Q: What does r2SCAN give for LiAgPdF6 (space group P-31c, No. 163)?
A: The NN Pd–F separation is 1.94 angstrom, the NN Li–F separation is 2.03 angstrom and the NN Ag–F separation is 2.35 angstrom.